## Cu2Ag3Al4 (space group Fmm2)
EAM (force field) results
volume: 15.8 Å³/atom

## BaAgSn (space group P4/nmm), neutral Ba vacancy, 24-atom cell, from the pure elements
optB88-vdW results
remark: doubtful: it includes the strain energy of another functional's geometry
formation energy: 2.86 eV

## CaAu₂Zn₅ (space group Immm), neutral interstitial C, 24-atom supercell, referenced to the pure elements
vdW-DF3-opt2 results
remark: doubtful: it includes the strain energy of another functional's geometry
formation energy: 2.55 eV

## CaAl₃Ge (space group P1), neutral Al-on-Ge antisite, 25-atom supercell
r²SCAN results
density of states within about 0.4 eV of the Fermi level: 0.377 states/eV per atom

## FeB-type zirconium monogermanide
HSE06 results
remark: doubtful: it includes the strain energy of another functional's geometry
formation energy: -0.92 eV/atom

## Mn5Si3-type Zr₅Si₃, Au incorporated on the Zr sublattice (8-fold site), 1/20 substitution
MACE-MPA-0 (machine-learned potential) results
substitution energy: 1.35 eV

## HfTiZn2 (space group P4/mmm)
r²SCAN results
lattice constant a: 3.198 Å
lattice constant c: 6.416 Å

## ordered Hf₀.₅Zr₀.₅N (space group P6̄m2), (112̄0) surface, film thickness 9.4 Å
r²SCAN results
density of states within about 0.2 eV of the Fermi level: 0.413 states/eV per atom

## HfZr₄CN₄ (space group I4mm), Ti incorporated on the Zr sublattice (site 3 of 4), 1/20 substitution
r²SCAN results
density of states within about 0.4 eV of the Fermi level: 0.283 states/eV per atom

## AuZn₅ (space group P6̄2m), (101̄0) surface, film thickness 16.5 Å
vdW-DF2 results
remark: doubtful: it includes the strain energy of another functional's geometry
surface energy: 0.52 J/m2

## Cu₉Zn₂Ge (space group P4/mmm), Cd incorporated on the Zn sublattice, 1/8 substitution
HISS results
density of states within about 0.4 eV of the Fermi level: 0.203 states/eV per atom

## PtTiNb₂S₈ (space group P3m1), neutral S self-interstitial, 36-atom supercell
r²SCAN+D3(BJ) results
density of states within about 0.4 eV of the Fermi level: 0.360 states/eV per atom

## manganese dicyanamide (MnC₄N₆) (space group P4₂/mnm), B incorporated on the C sublattice, doped with 6.25% boron
r²SCAN results
remark: not the ground state
theoretical widest gap near the Fermi level: 1.236 eV
theoretical gap between filled and empty levels: 1.236 eV

## Ti₃FeAl₃Si₂ (space group P31m), neutral Fe-on-Ti antisite, 27-atom supercell
AM05 results
remark: doubtful
net spin moment of the cell: 1.632 μB

## NbFeP (space group Pnma)
HSE06 results
density of states within about 0.4 eV of the Fermi level: 0.214 states/eV per atom

## chalcopyrite CuBSe₂, In incorporated on the Cu sublattice, 1/10 substitution
GAM results
remark: doubtful: it includes the strain energy of another functional's geometry
substitution energy: 2.20 eV